Na$_{2}$Pd$_{2}$Se$_{4}$U (C2/m, monoclinic) by DFT (r2SCAN) => N_4d(E$_{F}$) of Pd in states/(eV·Pd atom) 0.42, N_6d(E$_{F}$) of U in states/(eV·U atom) 0.10, N_5f(E$_{F}$) of U in states/(eV·U atom) 0.59, N_4p(E$_{F}$) of Se in states/(eV·Se atom) 0.20
ordered Sr$_{0.5}$Ca$_{1.5}$Pt (Pmc2$_{1}$, orthorhombic) by DFT (r2SCAN) => N_4d(E$_{F}$) of Sr in states/(eV·Sr atom) 0.30, N_3d(E$_{F}$) of Ca in states/(eV·Ca atom) 0.23, N_5d(E$_{F}$) of Pt in states/(eV·Pt atom) 0.066
molybdenum ditelluride (P2$_{1}$/m, monoclinic) by r²SCAN+rVV10 => N_4d(E$_{F}$) of Mo in states/(eV·Mo atom) 0.21, N_5s(E$_{F}$) of Te in states/(eV·Te atom) 0.003, N_5p(E$_{F}$) of Te in states/(eV·Te atom) 0.20
Mg$_{8}$PtSn$_{2}$ (Immm, orthorhombic) by DFT (r2SCAN) => N_5d(E$_{F}$) of Pt in states/(eV·Pt atom) 0.12, N_5s(E$_{F}$) of Sn in states/(eV·Sn atom) 0.034, N_5p(E$_{F}$) of Sn in states/(eV·Sn atom) 0.41
AlB$_{6}$V$_{2}$ (P6/mmm, hexagonal) by DFT (r2SCAN) => N_3d(E$_{F}$) of V in states/(eV·V atom) 0.83, N_3p(E$_{F}$) of Al in states/(eV·Al atom) 0.008, N_2p(E$_{F}$) of B in states/(eV·B atom) 0.064
CuSn$_{4}$ (P4/mmm, tetragonal) by DFT (r2SCAN) => N_3d(E$_{F}$) of Cu in states/(eV·Cu atom) 0.15, N_5s(E$_{F}$) of Sn in states/(eV·Sn atom) 0.10, N_5p(E$_{F}$) of Sn in states/(eV·Sn atom) 0.44
Mn13Ga9 (C2/m) by DFT (r2SCAN) => N_3d(E$_{F}$) of Mn in states/(eV·Mn atom) 0.78, N_4s(E$_{F}$) of Ga in states/(eV·Ga atom) 0.045, N_4p(E$_{F}$) of Ga in states/(eV·Ga atom) 0.29
Ag$_{2}$Cl$_{5}$CuNa (Cmc2$_{1}$, orthorhombic) by r²SCAN+U+rVV10 => N_4d(E$_{F}$) of Ag in states/(eV·Ag atom) 0.30, N_3d(E$_{F}$) of Cu in states/(eV·Cu atom) 0.72, N_3p(E$_{F}$) of Cl in states/(eV·Cl atom) 0.23
Ag$_{6}$InMg$_{8}$ (R$\bar{3}$, rhombohedral) by DFT (r2SCAN) => N_4d(E$_{F}$) of Ag in states/(eV·Ag atom) 0.028, N_5s(E$_{F}$) of In in states/(eV·In atom) 0.065, N_5p(E$_{F}$) of In in states/(eV·In atom) 0.71
Nb$_{2}$NiV$_{3}$ (R$\bar{3}$m, rhombohedral) by DFT (r2SCAN) => N_4d(E$_{F}$) of Nb in states/(eV·Nb atom) 1.02, N_3d(E$_{F}$) of V in states/(eV·V atom) 1.05, N_3d(E$_{F}$) of Ni in states/(eV·Ni atom) 0.89
FeIr$_{2}$Zr$_{3}$ (Cmmm, orthorhombic) by DFT (r2SCAN) => N_4d(E$_{F}$) of Zr in states/(eV·Zr atom) 0.54, N_3d(E$_{F}$) of Fe in states/(eV·Fe atom) 0.47, N_5d(E$_{F}$) of Ir in states/(eV·Ir atom) 0.59
Hf$_{3}$Mo$_{2}$Pt (P$\bar{3}$m1, trigonal) by DFT (r2SCAN) => N_5d(E$_{F}$) of Hf in states/(eV·Hf atom) 0.42, N_4d(E$_{F}$) of Mo in states/(eV·Mo atom) 1.11, N_5d(E$_{F}$) of Pt in states/(eV·Pt atom) 0.16
GaNb$_{2}$Te$_{4}$ (C2/m, monoclinic) by r²SCAN+rVV10 => N_4s(E$_{F}$) of Ga in states/(eV·Ga atom) 0.13, N_4p(E$_{F}$) of Ga in states/(eV·Ga atom) 0.088, N_4d(E$_{F}$) of Nb in states/(eV·Nb atom) 0.77, N_5s(E$_{F}$) of Te in states/(eV·Te atom) 0.009, N_5p(E$_{F}$) of Te in states/(eV·Te atom) 0.19
LaScMnGe2 (I-4m2) by DFT (r2SCAN) => N_5d(E$_{F}$) of La in states/(eV·La atom) 0.18, N_4f(E$_{F}$) of La in states/(eV·La atom) 0.021, N_3d(E$_{F}$) of Sc in states/(eV·Sc atom) 0.15, N_3d(E$_{F}$) of Mn in states/(eV·Mn atom) 0.075, N_4s(E$_{F}$) of Ge in states/(eV·Ge atom) 0.004, N_4p(E$_{F}$) of Ge in states/(eV·Ge atom) 0.057
Cs3Ce3SnS8 (R-3m) by r²SCAN+rVV10 => N_5d(E$_{F}$) of Ce in states/(eV·Ce atom) 0.095, N_4f(E$_{F}$) of Ce in states/(eV·Ce atom) 3.68, N_5s(E$_{F}$) of Sn in states/(eV·Sn atom) 0.32, N_5p(E$_{F}$) of Sn in states/(eV·Sn atom) 0.012, N_3p(E$_{F}$) of S in states/(eV·S atom) 0.057
AgLa$_{8}$ (I4/mmm, tetragonal) by DFT (r2SCAN) => N_5d(E$_{F}$) of La in states/(eV·La atom) 1.21, N_4f(E$_{F}$) of La in states/(eV·La atom) 0.14, N_4d(E$_{F}$) of Ag in states/(eV·Ag atom) 0.086